Simulation summary

r²SCAN gives triclinic Hf3MoMn8 (P1, no. 1) an elastic constant C11 of 209 GPa, an elastic constant C12 of 23.4 GPa, an elastic constant C13 of 37.4 GPa, an elastic constant C22 of 209 GPa, an elastic constant C23 of 26.3 GPa and an elastic constant C33 of 226 GPa.
r²SCAN predicts that hexagonal Mg2Co3Ga (P63/mmc, no. 194) has a logarithmic volume derivative of the magnetic moment of 0.76 and an incompressibility K of 116 GPa.
r²SCAN+U shifted to the HSE06 gap gives monoclinic Na2AlCrO4 (P2/m, no. 10) a static refractive index n(0) of 1.79, a high-frequency relative permittivity of 3.21, a refractive index at 589 nm of 1.82, a birefringence in the long-wavelength limit of 0.098, a birefringence (λ = 589 nm) of 0.106 and an Abbe number Vd of 45.
r²SCAN+U gives LiPuO2(PO4) (P-1) a μ_0M_s of 0.20 T.
r²SCAN+rVV10 predicts that rhombohedral ordered Sr0.5Ca0.5Po (R-3m, no. 166) has a volume of 36.9 Å3/atom.
r²SCAN gives tetragonal HfZrAu (I4mm, no. 107) an intensity reflection coefficient at 450 nm of 56 %, an intensity reflection coefficient at 550 nm of 55 %, an intensity reflection coefficient at 633 nm of 52 % and an intensity reflection coefficient at 650 nm of 50 %.
r²SCAN+U gives Mn2ScO5 (Pbam) an electron m* (∥ c) of 1.3 m_e and a b-axis electron effective mass of 4.3 m_e.
r²SCAN+rVV10 predicts that tetragonal SrLa2SbN (P4/mmm, no. 123) has a shortest La–N bond length of 2.52 Å, a shortest Sr–N bond length of 2.59 Å and a shortest Sr–Sb bond length of 3.56 Å.
r²SCAN gives Ta2Mn2Ir2GaAl (P-4m2) a shear elastic modulus of 134 GPa, a modulus of elasticity of 343 GPa, a Poisson's ratio (μ) of 0.28, a crystallographic density Dx of 14.1 g/cm³, an incompressibility K of 254 GPa and an elastic anisotropy index Aᵁ of 0.04.
r²SCAN gives rosenhahnite (Ca3Si3O8(OH)2) an average Bader volume of Ca of 12.0 Å^3, an average Bader volume of H of 1.3 Å^3, an average Bader volume of Si of 2.8 Å^3 and an average Bader volume of O of 16.2 Å^3.
r²SCAN+U+rVV10 predicts that triclinic MnF6 (P-1, no. 2) has a formation energy per atom of -1.60 eV per atom.
r²SCAN+rVV10 gives triclinic C21H13N3O2 (P-1, no. 2) a hole mass mh at 9 degrees from [1−11] of 5.7 m_e, a hole effective mass at 26 degrees from the direction perpendicular to the bc plane of 9.3 m_e and an effective mass of holes at 15° to the b-axis of 18 m_e.
r²SCAN predicts that monoclinic Fe2Ni3Pd2 (C2/m, no. 12) has an iron 3d density of states at the Fermi energy per eV per iron atom of 0.68, a nickel 3d density of states at the Fermi energy per eV per nickel atom of 0.80 and a palladium 4d density of states at the Fermi energy per eV per palladium atom of 0.25.
HSE06 gives monoclinic LiBiW2O8 (P2/c, no. 13) a calculated smallest valence-to-conduction band separation at the same k-point of 3.43 eV, a calculated Eg^SOC of 2.89 eV and a calculated Eg^dir (with SOC) of 3.06 eV.
r²SCAN predicts that orthorhombic Ni2Ta11Se8 (Pnnm, no. 58) has an average Ni Bader charge of -1.43 e, an average Ta Bader charge of 0.96 e and an average Se Bader charge of -0.96 e.
r²SCAN gives Hf4Ru5Al (P4/mmm) a free-carrier plasma energy without interband screening of 4.19 eV, a smallest principal value of unscreened ħω_p of 3.23 eV, a lowest bulk plasmon energy of 15.94 eV, a total solar absorptance of an opaque surface of 49 %, a luminous transmittance of a 10 nm thick film of 23 % and a hyperbolic spectral bandwidth Δ(ħω) of 0.00 eV.